Formula  Method  Remark  ε_s
glassy Se-Sb-As (40 at.% Sb and 7 at.% As, balance Se)  r2SCAN  a learned potential made the glass  28.1
glassy SiBON (39.2 at.% Si, 2.5 at.% B, 10.5 at.% O and 47.8 at.% N)  r2SCAN  a learned potential made the glass  7.64
amorphous Si95Ti5 oxide  r2SCAN  a learned potential made the glass  3.98
glassy SiLaON (28.5 at.% Si, 9 at.% La, 46.9 at.% O and 15.6 at.% N)  r2SCAN  a learned potential made the glass  10.9
glassy silicon boron magnesium oxide (B/(Si+B+Mg) = 0.22, Mg/(Si+B+Mg) = 0.06)  r2SCAN  a learned potential made the glass  3.96
glassy HfZrSiON (22.3 at.% Hf, 13.8 at.% Zr, 2.3 at.% Si, 30.8 at.% O and 30.8 at.% N)  r2SCAN  a learned potential made the glass  24.7
glassy Se-S-Sb-Ge (35 at.% S, 15 at.% Sb and 14 at.% Ge, balance Se)  r2SCAN  a learned potential made the glass  11.0
glassy silicon aluminum phosphorus boron oxide (Al/(Si+Al+P+B) = 0.2, P/(Si+Al+P+B) = 0.2, B/(Si+Al+P+B) = 0.07)  r2SCAN  a learned potential made the glass  4.20